Calculated properties

At the r2SCAN level, neutral aluminum on the scandium site (Al_Sc) in scandium aluminum nitride Sc3AlN4 in No. 215 (cell size N_atoms = 32) shows a mean outward shift of the defect site's first shell of neighbours of -0.152 Å and a largest shift of a host atom of 0.152 Å.